Q: What does r2SCAN give for Sb at a Σ = 11 (332)[1-10] symmetric tilt GB in body-centred cubic Mo (Mo substitutional site, 3.8 Å off the boundary plane, 1 solute/0.93 nm²) (remark: this method missed its lab check)?
A: The solute segregation energy, referenced to a substitutional site in bulk Mo (negative values favour segregation) is -0.29 eV.